DFT results

## α-cristobalite SiO2(101) with 4.9 single silanols per nm², reaction O-Sn(NMe2)3* + H → O-Sn(NMe2)2* + HNMe2 (ligand's removal by a hydrogen atom; following O-H* + Sn(NMe2)4 → O-Sn(NMe2)3* + HNMe2; the grafted Sn is bonded to one O of the surface), 1.63 nm² cell
RPBE//r2SCAN+rVV10 results
remark: not checked against measurements; the surface has already gained unpaired spins
reactant adsorption energy (negative if bound): -0.59 eV

## layer-ordered wurtzite AlN with dopants filling adjoining basal planes in succession (Mg on 12.5% and Hf on 12.5% of all cation sites), stress-free, Al36Mg6Hf6N48 cell, single domain
r2SCAN+rVV10 results
remark: not checked against measurements
piezoelectric stress constant e33: 1.32 C m⁻²
piezoelectric stress constant e31: -0.47 C m⁻²
piezoelectric stress constant e15: -0.43 C m⁻²
clamped-film piezoelectric coefficient e$_{31}$,f: -0.93 C m⁻²

## a-In–Ga–Zn–O with cation ratio In:Ga:Zn = 1:1:4, O atom (bonded to 2 In, 1 Ga and 1 Zn; 2.72 Å from the defect) at an O vacancy (charge +2; the missing O was bonded to 1 In, 1 Ga and 1 Zn; nearest metals In at 2.3 Å, Zn at 2.5 Å, Ga at 2.7 Å, In at 3.4 Å and In at 3.5 Å)
r2SCAN meta-GGA results
remark: such values missed their lab check; a learned potential made the glass
nuclear quadrupole coupling constant C_Q of ¹⁷O: 2.78 MHz
EFG tensor asymmetry: 0.61

## wurtzite Al$_{0.67}$Sc$_{0.33}$N co-doped with Zn (8.33% of cation sites) and Si (8.33% of cation sites), stress-free, one quasi-random Al24Sc16Si4Zn4N48 cell
r2SCAN meta-GGA results
remark: not checked against measurements
a-axis length: 3.258 angstrom
unit-cell dimension along the c axis: 5.037 angstrom

## AlAs (space group F-43m), in shear on (111) along [11-2], other stresses relaxed
r2SCAN meta-GGA results
strain normal to the shear plane at 1.4% shear strain: 0.0 %
strain normal to the shear plane at 3.5% shear strain: 0.0 %
strain normal to the shear plane at 7% shear strain: 0.0 %
strain normal to the shear plane at 10.5% shear strain: 0.0 %
strain normal to the shear plane at 14% shear strain: 0.0 %
strain normal to the shear plane at 17.5% shear strain: -0.1 %

## gallium mononitride (space group P6$_{3}$mc), H interstitial at the (10-10) IDB* inversion domain boundary, charge +1
r2SCAN meta-GGA results
remark: not checked against measurements
segregation energy for the most stable site in the planar fault, with negative values meaning binding: -0.547 eV

## CH$_{3}$OH adsorbate on Ir(111)
detailed balance with unit sticking on r2SCAN+rVV10//rev-vdW-DF2 results
remark: the same calculation in rev-vdW-DF2 missed its lab check on binding energies
log₁₀ of the desorption rate coefficient in s⁻¹ at 200 °C: 7.5
log₁₀ of the desorption rate coefficient in s⁻¹ at 300 °C: 9.0
log₁₀ of the desorption rate coefficient in s⁻¹ at 400 °C: 10.0

## amorphous In-Ga-Zn oxide (In:Ga:Zn = 1:4:1), Ga atom (bonded to 6 O; to 4 O without the defect; 2.44 Å from the defect) at interstitial H (charge -1; as a hydroxyl; nearest metals Ga at 2.4 Å, Ga at 2.4 Å, Ga at 2.5 Å, In at 2.7 Å and In at 2.9 Å)
LAK on r2SCAN geometries results
remark: such values missed their lab check; a learned potential made the glass; metals trap two of the electrons, and in HSE06 such forms are almost never as stable as charge +1; includes a lasting rearrangement of the glass
C_Q(⁷¹Ga): 20.4 MHz

## free-standing (100) slab of tetragonal (P42/nmc) HfO$_{2}$ with 8 cation layers, indexed on a 3.6 × 3.6 × 5.2 Å cell, with 5 H2O taken up on each face per 37 Å² cell
one-shot HSE06 on r2SCAN+rVV10 orbitals and geometries results
remark: this method missed its lab check; it may have no barrier to the lower form; some molecules are loosely bound and turn easily; sensitive to the arrangement of H; only metastable; the k-mesh can miss a band edge
mean bulk-based ionization potential (IP) of the top and bottom surfaces: 6.90 eV

## dimolybdenum nitride (space group I4$_{1}$/amd), interstitial Au
PBEsol on r2SCAN geometries results
remark: not checked against measurements; the host's order may not be its lowest; the perfect host can distort, which makes this less sure; a lower, rearranged form of the interstitial may be missing
solution energy of Au relative to bulk Au: 5.67 eV

## CuAu-I ordered InGaAs$_{2}$ (space group P-4m2), As on the Ga site, an ordered alloy, in its lowest form at each charge
HSE06 hybrid DFT results
remark: not checked against measurements
ΔE$_{f}$ (q = 0) at a hydrostatic volume change ΔV/V$_{0}$ = -1.5%: 71 meV
E$_{form}$(ε$_{biax}$ = -2%) − E$_{form}$(ε$_{biax}$ = 0), (001) plane, q = 0: 126 meV
ΔE$_{form}$(-1% strain, uniaxial stress ∥ [100], tetragonal cell, q = 0): 17 meV
ΔE$_{form}$(+1% strain, uniaxial stress ∥ [100], tetragonal cell, q = 0): -54 meV

## isolated Mg atom on a suspended pristine InSe monolayer
rev-vdW-DF2 on r2SCAN+rVV10 geometries results
remark: not checked against measurements; may not be converged; a trap on the path costs more to leave
ΔE‡ for passage through the sheet, relative to the landing site: 1.16 eV

## CH$_{3}$CH(CH$_{3}$)NCH$_{2}$ adsorbate on the Ni/Si-terminated NiSi(111) facet
RPBE//rev-vdW-DF2 results
remark: the same calculation in rev-vdW-DF2 missed its lab check on binding energies
Gibbs adsorption energy within the harmonic approximation at 200 °C and 10 Pa: 0.18 eV
Gibbs adsorption energy within the harmonic approximation at 300 °C and 10 Pa: 0.47 eV
Gibbs adsorption energy within the harmonic approximation at 400 °C and 10 Pa: 0.76 eV

## GaCl$_{3}$ adsorbed on the hydroxylated bixbyite In$_{2}$O$_{3}$ (111) surface (3.4 bridging OH nm⁻²), coverage 0.56 per nm², intact
ωB97M-V//r2SCAN+rVV10 results
remark: not checked against measurements; counts from the monomer, though the vapour can be largely dimers
E$_{ad}$ (negative values indicate attraction to the surface): -2.79 eV

## amorphous InGaZnO4 (cooled at 3 K/ps), Zn atom (bonded to 4 O; 3.16 Å from the defect) at interstitial H (charge -1; as a hydroxyl; nearest metals Ga at 2.6 Å, Ga at 2.6 Å, Zn at 3.1 Å, Zn at 3.1 Å and Zn at 3.2 Å)
LAK on r2SCAN geometries results
remark: such values missed their lab check; a learned potential made the glass; metals trap two of the electrons, and in HSE06 such forms are almost never as stable as charge +1; includes a lasting rearrangement of the glass
⁶⁷Zn quadrupole coupling constant (C_Q): -20.0 MHz

## F at the Rh(111)/N-terminated wurtzite AlN(000-1) coincidence interface, substituting for Rh 2.8 Å from the interface plane, one solute atom per 0.75 nm², matched at 4:3 surface cells, rotated by 30°, AlN strained by -0.1% and -0.1%
r2SCAN meta-GGA results
remark: not checked against measurements; an idealized interface, with no sites tried inside the AlN
solute segregation energy, referenced to a substitutional site in bulk Rh (negative values favour segregation): -0.34 eV

## CF3 adsorbed on Rh(111) precovered with 4.0 I per nm², 1.01 nm² cell
rev-vdW-DF2 results
remark: this method missed its lab check on clean surfaces
reaction energy to form it from the gases HF, CH$_{4}$ and H$_{2}$: 2.07 eV
adsorption energy difference from the bare surface (positive if weaker): -0.03 eV

## indium monophosphide, Ga substituting for P, net spin 2 μB at charge 0 and 1 μB at charge -1
HISS results
remark: the spin is unsure; the carrier changes its orbital on the way; from an extrapolated curve; such barriers missed their lab check, and real ones can be far lower
ΔE$_{b}$ for electron capture, q = 0 (classical, from potential energy curves along the configuration coordinate): 0.14 eV
classical hole capture barrier at charge -1 from the configuration coordinate diagram: 0.52 eV

## the reaction RuF5(g) + 9/2 SiHCl3(g) → RuSi(s) + 9/4 SiCl4(g) + 5/4 SiF4(g) + 9/2 HCl(g)
ωB97M(2) with measured sublimation enthalpies and rev-vdW-DF2's formation energy of the solid results
remark: the same calculation in ωB97M-V missed its lab check
Δ$_{r}$H(298 K): -9.92 eV

## H-substituted O site in an a-HfO$_{2}$ stack with W(110) electrodes on both sides and 6.2 more O per square nanometre, 1.3 Å from the electrode's outer plane at interface 1, at a site bonded to 1 Hf + 2 W, 8.8×10¹³ per cm²
HSE06 hybrid DFT results
remark: one site in one model
defect-to-electrode electron transfer (Bader charge analysis): 0.57
Q$_{Bader}$(H): -0.54 e

## isolated neutral Be–Mo atom pair, lowest electronic state found, relative to the separate atoms
scalar-relativistic ωB97M-V results
remark: not checked against measurements
interatomic potential energy U(r) at r = 1.4 Å: 6.018 eV
interatomic potential energy U(r) at r = 1.5 Å: 4.099 eV
interatomic potential energy U(r) at r = 1.6 Å: 2.812 eV
interatomic potential energy U(r) at r = 1.8 Å: 1.062 eV
interatomic potential energy U(r) at r = 2 Å: 0.151 eV
interatomic potential energy U(r) at r = 2.2 Å: -0.413 eV

## Σ7 (321)[-111] symmetric tilt grain boundary in CsCl-type RhAl
PBEsol + Landauer transport results
remark: the same calculation in r2SCAN missed its lab check on pure metals' clean boundaries
resistance-area product: 3.09 fΩ m²
R̄: 57.2 %
G/A (Landauer): 0.1854 ×10¹⁵ S/m²

## gaseous MoCl2I, name: dichloroiodomolybdenum
ωB97X-D3(BJ) results
ZPE: 0.084 eV

## amorphous In-Ga-Zn oxide (In:Ga:Zn = 5:1:6), O atom (bonded to 1 In, 1 Ga and 1 Zn; 3.28 Å from the defect) at an O vacancy holding one H (charge +1; as H on metal; the missing O was bonded to 2 In and 2 Zn; nearest metals Zn at 2.0 Å, In at 2.2 Å, Zn at 2.2 Å, In at 2.3 Å and Ga at 3.7 Å)
LAK on r2SCAN geometries results
remark: such values missed their lab check; a learned potential made the glass
nuclear quadrupole coupling constant C_Q of ¹⁷O: 5.86 MHz

## Cu (space group Fm-3m), in tension along [111], other stresses relaxed
RPBE results
remark: not checked against measurements; in r2SCAN an instability sets in before the peak
ε$_{eng}$ at peak tensile stress: 22.5 %

## third intermediate in the aqueous cleavage of the Si-O bond of Si(OSiH3)2Cl-OSiH3 (a cluster model of SiO2) by water (helped by H3PO4), 3 further explicit waters, etchant at 1 mol/L, associative path; at this point: adduct
B3LYP-D4/C-PCM results
interatomic distance r(Si-O) for the bond to the departing group: 1.861 angstrom

## bare TiN(100), reaction HfCl4 → HfCl3* + Cl* at a full inhibitor layer of butanal (bound by butanal → C4H7O* + ½ H2; 5.6 per nm²), less one molecule per cell,, 1.78 nm² cell, gas at 10 Pa
transition-state theory on rev-vdW-DF2//r2SCAN+rVV10 results
remark: not checked against measurements; from a constrained structure, not a true saddle; other bonds change too; with estimated vibrations
log10 of the rate constant from the adsorbed state in s⁻¹ at 250 °C: 10.9
common logarithm of the rate coefficient for the reverse process (per second) at 250 °C: 0.6
base-10 logarithm of the per-site forward rate in s⁻¹ at 250 °C, assuming no reverse reaction: -0.1

## Cl-doped amorphous In-Ga-O (one Cl_O, In:Ga = 3:1), mean over sites, Fermi level at the conduction band minimum, against ½Cl2 and ½O2
HSE06 (relaxed in HSE06) results
remark: a learned potential made the glass; not checked against measurements; some sites trap no further electrons
defect formation energy, q = +1: 2.09 eV

## bare AlN(10-10), band of the Mo-O stretch of O bonded to Mo (one mode per cell) at the reacting site after the step MoO2Cl2 → MoO2Cl* + Cl*, 0.9 nm² cell
DFT (PBEsol) results
remark: not checked against measurements; the product may have lower forms
IR band intensity per simulation cell (electric field along the surface normal): 1.0 km/mol

## Mg-substituted wurtzite ZnO (8.33% cation-site substitution), stress-free, one quasi-random Zn44Mg4O48 cell
r2SCAN meta-GGA results
remark: the same calculation in r2SCAN+rVV10 missed its lab check
high-frequency dielectric constant perpendicular to the c axis: 4.12
extraordinary component of the high-frequency dielectric tensor, E ∥ c: 4.19

## SiGe (F-43m) with Bi on 1.56% of the Ge sites (3.7×10²⁰ cm⁻³), ordered alloy, periodic array of neutral dopants, at the undoped r2SCAN lattice, no spin-orbit coupling
r2SCAN meta-GGA results
remark: not checked against measurements
height of the Fermi level above the conduction band bottom for rigid-band doping of the pure crystal to the same free-electron density: 0.150 eV
g(E$_{F}$) of the undoped host in the rigid-band model at equal electron concentration: 3.7e+21 per eV per cm³

## perovskite SrTiO3 with 3 Ba for Sr in 4 formula units, lowest arrangement found, (001) film at -2% biaxial strain, space group P4mm, pseudocubic axes a ≤ b
PBEsol on r2SCAN+rVV10 geometries results
remark: not checked against measurements; for one orientation of the dopants
site-averaged aa component of the Ba Born effective charge tensor: 2.76 e
⟨Z*$_{bb}$⟩ of Ba: 2.76 e
mean cc component of the Born effective charge tensor of Ba: 2.86 e
site-averaged aa component of the Sr Born effective charge tensor: 2.57 e
⟨Z*$_{bb}$⟩ of Sr: 2.57 e
mean cc component of the Born effective charge tensor of Sr: 2.68 e